Simulation summary

## Mg$_{2}$ZnO$_{3}$ (P$\bar{3}$m1, no. 164), (10$\bar{1}$0) surface plane, 7.8 Å thick
PBEsol results
remark: doubtful: the gap is so narrow that the bands may be crossed or inverted
calculated direct band gap: 0.117 eV

## Sc$_{2}$Se$_{2}$Te (R$\bar{3}$m, no. 166), two-dimensional structure, number of layers: 3
HSE06 results
calculated direct band gap: 2.332 eV

## wurtzite MgTe (P63mc), (10-10) surface, 11.9 Å film
HSE06@PBE results
calculated direct band gap: 3.243 eV
experimental value: bulk MgTe (β, wurtzite, P63mc): band gap = 3.49 eV (direct)

## thortveitite-type In$_{2}$Si$_{2}$O$_{7}$, (110) surface plane, 10.5 Å thick
PBE+D3 results
calculated direct band gap: 2.129 eV

## NaGaTe2 (I4/mcm, #140), (101) surface plane, 15.5 Å slab
HSE06@PBE results
calculated direct band gap: 1.395 eV

## SrMg$_{2}$CO, (11$\bar{2}$0)-oriented film, approximately 8 Å thick, indexed in the ordered unit cell, with Ba on the outermost Sr sites
HSE06 results
remark: doubtful: the step to a band edge, which was taken from another method's bands, may not hold here
calculated direct band gap: 0.229 eV

## wurtzite SiGe (P6$_{3}$mc, no. 186), (10$\bar{1}$0) surface plane, H-capped slab of thickness 10.3 Å
r²SCAN results
calculated direct band gap: 1.068 eV

## AsSbCl3I3 (P3)
HSE06 results
calculated direct band gap: 3.648 eV